DFT results

| compound | space group | system | method | remark | formation enthalpy [eV] |
|---|---|---|---|---|---|
| LaAg₃In₂ | P6₃/mmc, No. 194 | neutral La antisite on the In site, 36-atom supercell, elemental reference states | HSE06 | doubtful: it includes the strain energy of another functional's geometry | 0.84 |